[DFT (r2SCAN)] tetragonal Zn12In (I4/mmm, #139): states at the Fermi level per eV per atom of its element (Zn 3d) = 0.008, states at the Fermi level per eV per atom of its element (In 5s) = 0.16, states at the Fermi level per eV per atom of its element (In 5p) = 0.22
[DFT (r2SCAN)] orthorhombic Ni5PdGa2 (Pbam, #55): states at the Fermi level per eV per atom of its element (Ni 3d) = 0.64, states at the Fermi level per eV per atom of its element (Pd 4d) = 0.24, states at the Fermi level per eV per atom of its element (Ga 4s) = 0.13, states at the Fermi level per eV per atom of its element (Ga 4p) = 0.15
[DFT (r2SCAN)] monoclinic CrMnZn2 (Pm, #6): states at the Fermi level per eV per atom of its element (Cr 3d) = 0.45, states at the Fermi level per eV per atom of its element (Mn 3d) = 0.52, states at the Fermi level per eV per atom of its element (Zn 3d) = 0.009
[DFT (r2SCAN)] NbCoNi (Cmcm): states at the Fermi level per eV per atom of its element (Nb 4d) = 0.48, states at the Fermi level per eV per atom of its element (Co 3d) = 0.36, states at the Fermi level per eV per atom of its element (Ni 3d) = 0.43
[DFT (r2SCAN)] tetragonal Ca2MgPt3Ge4 (P-4m2, #115): states at the Fermi level per eV per atom of its element (Ca 3d) = 0.33, states at the Fermi level per eV per atom of its element (Pt 5d) = 0.35, states at the Fermi level per eV per atom of its element (Ge 4s) = 0.069, states at the Fermi level per eV per atom of its element (Ge 4p) = 0.51
[DFT (r2SCAN)] monoclinic Zr2AuAl2 (C2/m, #12): states at the Fermi level per eV per atom of its element (Zr 4d) = 0.73, states at the Fermi level per eV per atom of its element (Au 5d) = 0.091, states at the Fermi level per eV per atom of its element (Al 3p) = 0.19
[DFT (r2SCAN)] tetragonal Zr12AgIn3 (P4/mmm, #123): states at the Fermi level per eV per atom of its element (Zr 4d) = 1.06, states at the Fermi level per eV per atom of its element (Ag 4d) = 0.10, states at the Fermi level per eV per atom of its element (In 5s) = 0.019, states at the Fermi level per eV per atom of its element (In 5p) = 0.21
[DFT (r2SCAN)] Ti2V3Co (R-3m): states at the Fermi level per eV per atom of its element (Ti 3d) = 0.42, states at the Fermi level per eV per atom of its element (V 3d) = 0.47, states at the Fermi level per eV per atom of its element (Co 3d) = 0.40
[DFT (r2SCAN)] tetragonal CrSi2 (I4/mmm, #139): states at the Fermi level per eV per atom of its element (Cr 3d) = 0.13, states at the Fermi level per eV per atom of its element (Si 3p) = 0.016
[DFT (r2SCAN)] monoclinic Co3NiB4 (Pm, #6): states at the Fermi level per eV per atom of its element (Co 3d) = 0.64, states at the Fermi level per eV per atom of its element (Ni 3d) = 0.39, states at the Fermi level per eV per atom of its element (B 2p) = 0.12
[DFT (r2SCAN)] orthorhombic Sc2HfNi4Si4 (Immm, #71): states at the Fermi level per eV per atom of its element (Sc 3d) = 0.55, states at the Fermi level per eV per atom of its element (Hf 5d) = 0.94, states at the Fermi level per eV per atom of its element (Ni 3d) = 0.69, states at the Fermi level per eV per atom of its element (Si 3p) = 0.30
[DFT (r2SCAN)] marcasite-type CoAs2: states at the Fermi level per eV per atom of its element (Co 3d) = 0.48, states at the Fermi level per eV per atom of its element (As 4s) = 0.015, states at the Fermi level per eV per atom of its element (As 4p) = 0.16
[DFT (r2SCAN)] tetragonal Mg4HfZn5 (P4/mmm, #123): states at the Fermi level per eV per atom of its element (Hf 5d) = 0.83, states at the Fermi level per eV per atom of its element (Zn 3d) = 0.006
[DFT (r2SCAN)] rhombohedral Ca3Cu7Ag2 (R-3m, #166): states at the Fermi level per eV per atom of its element (Ca 3d) = 0.40, states at the Fermi level per eV per atom of its element (Cu 3d) = 0.088, states at the Fermi level per eV per atom of its element (Ag 4d) = 0.031
[DFT (r2SCAN)] tetragonal Ti2Ge (I4/mmm, #139): states at the Fermi level per eV per atom of its element (Ti 3d) = 0.89, states at the Fermi level per eV per atom of its element (Ge 4s) = 0.006, states at the Fermi level per eV per atom of its element (Ge 4p) = 0.12
[DFT (r2SCAN)] Li5ScPd6 (Cmmm): states at the Fermi level per eV per atom of its element (Sc 3d) = 0.32, states at the Fermi level per eV per atom of its element (Pd 4d) = 0.091
[DFT (r2SCAN)] hexagonal Mo9Se11 (P6_3/m, #176): states at the Fermi level per eV per atom of its element (Mo 4d) = 0.63, states at the Fermi level per eV per atom of its element (Se 4p) = 0.27
[DFT (r2SCAN)] orthorhombic La3Al3Si2 (Cmcm, #63): states at the Fermi level per eV per atom of its element (La 5d) = 0.96, states at the Fermi level per eV per atom of its element (La 4f) = 0.091, states at the Fermi level per eV per atom of its element (Al 3p) = 0.30, states at the Fermi level per eV per atom of its element (Si 3p) = 0.18
[DFT (r2SCAN)] MnAgZn3 (Cmcm): states at the Fermi level per eV per atom of its element (Mn 3d) = 0.41, states at the Fermi level per eV per atom of its element (Ag 4d) = 0.026, states at the Fermi level per eV per atom of its element (Zn 3d) = 0.005
[DFT (r2SCAN)] SrPd2Ga5 (Immm): states at the Fermi level per eV per atom of its element (Sr 4d) = 0.23, states at the Fermi level per eV per atom of its element (Pd 4d) = 0.16, states at the Fermi level per eV per atom of its element (Ga 4s) = 0.043, states at the Fermi level per eV per atom of its element (Ga 4p) = 0.25
[r2SCAN+rVV10] trigonal In2Te3 (P-3m1, #164): states at the Fermi level per eV per atom of its element (In 5s) = 0.069, states at the Fermi level per eV per atom of its element (In 5p) = 0.050, states at the Fermi level per eV per atom of its element (Te 5s) = 0.009, states at the Fermi level per eV per atom of its element (Te 5p) = 0.52
[DFT (r2SCAN)] hexagonal Ni7Ga (P-6m2, #187): states at the Fermi level per eV per atom of its element (Ni 3d) = 1.39, states at the Fermi level per eV per atom of its element (Ga 4s) = 0.084, states at the Fermi level per eV per atom of its element (Ga 4p) = 0.23
[DFT (r2SCAN)] La2Pd21Si6 (Fm-3m): states at the Fermi level per eV per atom of its element (La 5d) = 0.36, states at the Fermi level per eV per atom of its element (La 4f) = 0.067, states at the Fermi level per eV per atom of its element (Pd 4d) = 0.28, states at the Fermi level per eV per atom of its element (Si 3p) = 0.56
[r2SCAN+rVV10] Ti2IrSe6 (C2/m): states at the Fermi level per eV per atom of its element (Ti 3d) = 0.14, states at the Fermi level per eV per atom of its element (Ir 5d) = 0.27, states at the Fermi level per eV per atom of its element (Se 4p) = 0.25
[r2SCAN+rVV10] tetragonal HfGeTe (P4/nmm, #129): states at the Fermi level per eV per atom of its element (Hf 5d) = 0.33, states at the Fermi level per eV per atom of its element (Ge 4s) = 0.022, states at the Fermi level per eV per atom of its element (Ge 4p) = 0.12, states at the Fermi level per eV per atom of its element (Te 5s) = 0.007, states at the Fermi level per eV per atom of its element (Te 5p) = 0.074
[DFT (r2SCAN)] orthorhombic Hf4PtN2 (Cmcm, #63): states at the Fermi level per eV per atom of its element (Hf 5d) = 0.54, states at the Fermi level per eV per atom of its element (Pt 5d) = 0.34, states at the Fermi level per eV per atom of its element (N 2p) = 0.088
[DFT (r2SCAN)] Yb5Si3 (P63/mcm): states at the Fermi level per eV per atom of its element (Yb 5d) = 0.24, states at the Fermi level per eV per atom of its element (Yb 4f) = 3.86, states at the Fermi level per eV per atom of its element (Si 3p) = 0.33
[DFT (r2SCAN)] Sr2AgGa (P4/mmm): states at the Fermi level per eV per atom of its element (Sr 4d) = 0.65, states at the Fermi level per eV per atom of its element (Ag 4d) = 0.034, states at the Fermi level per eV per atom of its element (Ga 4s) = 0.029, states at the Fermi level per eV per atom of its element (Ga 4p) = 0.93
[DFT (r2SCAN)] Y5Sc2 (C2/c): states at the Fermi level per eV per atom of its element (Y 4d) = 0.77, states at the Fermi level per eV per atom of its element (Sc 3d) = 0.81
[DFT (r2SCAN)] Mn10Ge3Si3 (P-62m): states at the Fermi level per eV per atom of its element (Mn 3d) = 0.44, states at the Fermi level per eV per atom of its element (Ge 4s) = 0.017, states at the Fermi level per eV per atom of its element (Ge 4p) = 0.15, states at the Fermi level per eV per atom of its element (Si 3p) = 0.15
[DFT (r2SCAN)] cubic Co8N (Fm-3m, #225): states at the Fermi level per eV per atom of its element (Co 3d) = 0.77, states at the Fermi level per eV per atom of its element (N 2p) = 0.24
[r2SCAN+rVV10] tetragonal Sc4SbTe3 (I4/mmm, #139): states at the Fermi level per eV per atom of its element (Sc 3d) = 1.01, states at the Fermi level per eV per atom of its element (Sb 5s) = 0.004, states at the Fermi level per eV per atom of its element (Sb 5p) = 0.069, states at the Fermi level per eV per atom of its element (Te 5s) = 0.006, states at the Fermi level per eV per atom of its element (Te 5p) = 0.058